Simulation summary

According to r2SCAN, Zn diffusion along the Σ = 5 symmetrical [001] tilt boundary on the (310) plane in body-centred cubic Mo (remark: this method missed its lab check) has a migration barrier of the Zn interstitial or interstitialcy (along [001]) of 1.33 eV and a migration barrier of the Zn interstitial or interstitialcy (along [1-30]) of 1.33 eV.

According to r2SCAN, a regular Si atom (as a self-trapping site) near the interface of SiO2 on Si(110) (4.4 Å into the amorphous SiO2 from interface 1, at a site bonded to 4 O, Fermi level at the VBM of Si) (remark: one site in one model; not checked against measurements) has a formation energy from the neutral site as built (charge 0) of 0.00 eV.

At the r2SCAN+rVV10 level, the reaction Ta(NMe2)5 → Ta(NMe2)4* + NMe2* (dissociative adsorption) on pristine anatase TiO2(101) (1.16 nm² cell) (remark: this method missed its lab check on barriers; a lower path may exist; crowded by its periodic images) shows an activation barrier (from the adsorbed state) of 0.67 eV, a transition-state energy (relative to the separated reactants) of -0.85 eV, a reverse barrier of 0.73 eV and an overall barrier (largest rise from any state to a later one) of 0.67 eV.

According to r2SCAN, Ni segregated at the fcc Al Σ5 (210)[001] symmetric tilt GB (interstitial, 5.61 solute atoms per nm²) has a shortest Ni-Al distance of 2.41 Å and an expansion normal to the boundary, relative to the clean one of 0.25 Å.

According to transition-state theory on r2SCAN+rVV10, one H2 molecule in ZrSiO4 glass (at one cell's bottleneck, in a ring of 5 Zr, 2 Si and 7 O atoms, centred 1.37 Å from the nearest atom of the undisturbed glass, closest contact H to O 1.92 Å) (remark: not checked against measurements; a learned potential made the glass; bonds of the glass change; uncertain by an order of magnitude or more; a real film may be far more permeable) has a log10 of the permeability in mol/(m s Pa) (that cell's, dilute gas, 25 °C) of -31.7, a log10 of the permeability in mol/(m s Pa) (that cell's, dilute gas, 200 °C) of -25.0, a log10 of the permeability in mol/(m s Pa) (that cell's, dilute gas, 400 °C) of -21.6 and a log10 of the permeability in mol/(m s Pa) (that cell's, dilute gas, 900 °C) of -18.2.

At the r2SCAN+rVV10 level, Hf0.5Zr0.5O2 (polar orthorhombic, No. 29) doped with Ta on 12.5% of cation sites and N on 6.25% of anion sites (stress-free, one quasi-random Hf14Zr14Ta4O60N4 cell, uniform polarization reversal with oxygen crossing the cation planes, through Pbcm) (remark: not checked against measurements) shows a switching barrier of 134.8 meV per formula unit, an energy of the reversed state relative to the start, with the dopants left in place of 6.0 meV per formula unit and a spontaneous polarization (half the charge switched along c) of 67.2 μC/cm².

At the r2SCAN level, an O atom (bonded to 1 In, 1 Ga and 1 Zn; 3.18 Å from the defect) at an O vacancy (charge 0; the missing O was bonded to 1 In, 2 Ga and 1 Zn; nearest metals In at 1.6 Å, Ga at 2.0 Å, Zn at 2.1 Å, Ga at 2.2 Å and Zn at 3.6 Å) in non-crystalline In–Ga–Zn oxide with [In]:[Ga]:[Zn] = 1:3:2 (remark: not checked against measurements; a learned potential made the glass; with the core hole its sign may differ) shows an initial-state O 1s binding-energy shift (relative to its element's mean in the defect-free film) of -0.34 eV and an initial-state O 1s binding-energy shift (relative to the same atom without the defect) of -0.28 eV.

According to r2SCAN+rVV10//rev-vdW-DF2, the reaction Si2H6* → 2 SiH3* on Si-terminated tetragonal MoSi2(112) precovered with 1.8 C6H6 per nm² (1.65 nm² cell) (remark: the same calculation in rev-vdW-DF2 missed its lab check on clean surfaces' barriers; an adsorbed state may be short-lived) has a reverse activation barrier from the separately adsorbed products of 1.92 eV.

According to PBE0-D3(BJ)/SMD//B3LYP-D4, the aqueous oxidation of the Si-Ge bond of Si(GeH3)3-GeH3 (a cluster model of SiGe) by H2SO5 (3 further explicit waters, etchant at 1 mol/L, its parts already together, one-step oxidation) (remark: this method missed its lab check; the change with temperature is unreliable; ωB97M-V's barriers for Ge and SiGe are far above those from measured etch rates) has a log10 of the Eyring rate per bond in s⁻¹ (80 °C, 1 mol/L of preassociated etchant) of -6.1 and a log10 of the Eyring rate per bond in s⁻¹ (130 °C, 1 mol/L of preassociated etchant) of -4.9.

According to PBEsol on HSE06 geometries, a Zr–O defect pair (Zr_{Ga}–O_{i}) in beta-Ga2O3 (C2/m, #12) (charge 0, spin 1/2, on the Ga site with 6 O at a mean 2.00 Å, about C1 symmetry, nucleus: Ga with 4 O at 1.83 to 1.89 Å, 2.38 Å from the atom with the most spin) (remark: this charge is never the stable one) has a quadrupole coupling eQVzz/h of ⁶⁹Ga of 26.4 MHz and a net spin on the atom (in its Voronoi cell) of -0.004 electrons.

At the r2SCAN level, an In atom (bonded to 6 O; 3.54 Å from the defect) at interstitial H (charge -1; as H on metal; nearest metals Ga at 1.7 Å, Zn at 1.8 Å, Ga at 2.7 Å, Ga at 3.1 Å and In at 3.2 Å) in non-crystalline In–Ga–Zn oxide with [In]:[Ga]:[Zn] = 2:3:1 (remark: such values missed their lab check, which had only other elements; a learned potential made the glass; usually not the lowest form at this charge) shows a quadrupole coupling C_Q of ¹¹⁵In of -235 MHz and a field-gradient asymmetry η of 0.17.

According to collision-limit rate theory on ωB97M-V//ωB97X-D3(BJ), the gas-phase protolysis ScCp2Cl + HI → ScCp2I + HCl (remark: this method missed its lab check on rates; no saddle was found, and the real rate may be far lower) has a log10 of an upper bound on the reaction probability per collision (100 °C, high-pressure limit) of -0.7, a log10 of an upper bound on the reaction probability per collision (200 °C, high-pressure limit) of -0.6, a log10 of an upper bound on the reaction probability per collision (300 °C, high-pressure limit) of -0.6 and a log10 of an upper bound on the reaction probability per collision (400 °C, high-pressure limit) of -0.6.

At the r2SCAN+rVV10 on rev-vdW-DF2 geometries level, an ordered monolayer of the amine C10H6F17N (R-NH2 → RNH2*, R = 1H,1H,2H,2H-perfluorodecyl) on bare α-Al2O3(1-102) (3.08 molecules per nm², 3 per cell) (remark: this kind of calculation missed its lab check; such changes were mostly too negative) shows a change in work function on coating (the step in the vacuum level, with no band bending) of -1.04 eV.

At the HSE06 level, Hf on Al's site next to Y on Al's site in wurtzite AlN (P63mc) (charge -1, spin 1, about Cs symmetry, nucleus: Al with 4 N at 1.80 to 1.92 Å, 3.27 Å from the atom with the most spin, mean of 2 alike) (remark: the isotropic part lacks core polarization) shows an isotropic ²⁷Al hyperfine coupling a of 17.1 MHz and an axial ²⁷Al hyperfine coupling b (A∥ = a + 2b) of 0.86 MHz.

At the TASK on r2SCAN geometries level, the R3m phase of InGaZnO4 with bromine impurities occupying 1.56% of the oxygen lattice sites (7.7×10²⁰ per cm³) (crystal with Ga and Zn in separate layers, periodic array of neutral dopants, site beside 1 Ga and 3 Zn, at the undoped r2SCAN lattice, no spin-orbit coupling) (remark: not checked against measurements) shows a Fermi level above the conduction band edge (undoped host with as many electrons in jellium) of 0.925 eV.

At the harmonic transition-state theory on optB88-vdW//rev-vdW-DF2 level, *CH3OH → *CH3O + *H on Ni2Al3(10-11) (Al-terminated) (remark: the same calculation in rev-vdW-DF2 missed its lab check on barriers) shows a log10 of the forward rate constant in s⁻¹ (200 °C) of 12.0, a log10 of the forward rate constant in s⁻¹ (300 °C) of 12.1, a log10 of the forward rate constant in s⁻¹ (400 °C) of 12.2, a log10 of the backward rate constant in s⁻¹ (300 °C, per site at unit coverages) of -2.5 and a log10 of the reaction probability per collision from the gas (300 °C) of 0.0.

According to optB88-vdW on rev-vdW-DF2 geometries, an ordered monolayer of the amine C8H19N (R-NH2 → RNH2*, R = octyl) on bare rutile GeO2(110) (remark: this kind of calculation missed its lab check; sensitive to the slab's thickness; at one density or more, not every molecule is bonded to the surface) has a packing density with the lowest energy per molecule (out of 2.8, 3.74 and 4.2) of 2.80 molecules/nm².

According to PBEsol in Quantum ESPRESSO on r2SCAN+rVV10 geometries, a polar Pca2_1 HfO2(001) slab between the (111) faces of two palladium electrodes shorted together (8 cation planes thick, fcc Pd strained to fit the film, abrupt single-domain model, polarization counted from cubic fluorite) (remark: the same calculation in HSE06 missed its lab check; the electrode is strained by up to 5.3%; an electrode reconstructed) has an electron barrier (interface that the polarization points away from) of 2.41 eV, an electron barrier (interface that the polarization points toward) of 3.12 eV, a hole barrier (interface that the polarization points away from) of 2.04 eV and a hole barrier (interface that the polarization points toward) of 1.32 eV.

According to DD-PBE0 on HSE06 geometries, a Cl–Y defect pair (Cl_{O}–Y_{Zr}) in monoclinic ZrO2 (P21/c, #14) (charge -1, spin 1/2, on the O site with 3 Zr at a mean 2.09 Å, about C1 symmetry, nucleus: Y with 6 O at 2.16 to 2.35 Å and 1 Cl at 2.67 Å, part of the defect, 3.65 Å from the atom with the most spin) has a net spin on the atom (in its Voronoi cell) of 0.002 electrons.

At the HSE06 level, a Sb–Zn defect pair (Sb_{Sn}–Zn_{Sn}) in rutile SnO2 (in its lowest form at each charge) (remark: the supercell may bias an open shell's anisotropy; not checked against measurements) shows a slope of the formation energy with tensile biaxial strain in the (001) plane (charge +1, Fermi level at the valence band top) of 3 meV/%, a slope of the formation energy with tensile strain under uniaxial stress along [100] (charge +1, Fermi level at the valence band top, minimum over orientations) of -4 meV/% and a slope of the formation energy with tensile strain under uniaxial stress along [100] (charge +1, Fermi level at the valence band top, maximum over orientations) of 5 meV/%.

At the ωB97M-V/SMD//B3LYP-D4 level, the intermediate in the aqueous oxidation of the Si-Si bond of Si(OH)3-Si(OH)3 (a cluster model of silicon) by H2O2 (3 further explicit waters, etchant at 1 mol/L, multistep oxidation; at this point: adduct) shows a Si-Si Wiberg bond order (bond to the leaving group) of 0.79, an intrinsic atomic orbital charge on the central Si of 1.43 e and an intrinsic atomic orbital charge on the leaving Si of 1.41 e.

At the PBEsol on HSE06 geometries level, a Fe interstitial (Fe_{i}) in zinc-blende GaAs (charge +2, spin 2, about C3v symmetry) shows a net spin on all the As atoms of 0.85 electrons, a net spin on all the Fe atoms of 2.92 electrons and a net spin on all the Ga atoms of 0.23 electrons.

At the LAK on r2SCAN geometries level, an H atom (neighbours Zn at 1.63 Å (which has 3 O), In at 2.26 Å (5 O); nearest O at 2.58 and 2.77 Å) at interstitial H (charge -1; as H on metal; nearest metals Zn at 1.6 Å, In at 2.3 Å, In at 2.6 Å, Zn at 3.7 Å and Ga at 3.7 Å) in amorphous In-Ga-Zn oxide (In:Ga:Zn = 3:1:1) (remark: such values missed their lab check, which had only other elements; a learned potential made the glass; usually not the lowest form at this charge; includes a lasting rearrangement of the glass) shows a quadrupole coupling C_Q of ²H of 0.059 MHz and a field-gradient asymmetry η of 0.26.

At the r2SCAN+rVV10 level, the reaction Si-H* + Si(OEt)4 → Si-OEt* + SiH(OEt)3 (ligand's swap with surface hydrogen) on Si(100)-2×1 fully terminated by H–Si–Si–H dimers (1.18 nm² cell) shows a change in the cell's outward dipole (at the transition state, from the surface before the step) of 0.28 e Å, a Hirshfeld charge of the reacting H atom (at the transition state) of -0.12 e, a Hirshfeld charge of the reacting O atom (at the transition state) of -0.13 e and a change in the cell's outward dipole (after the step, with any gaseous product gone, from the surface before the step) of 0.17 e Å.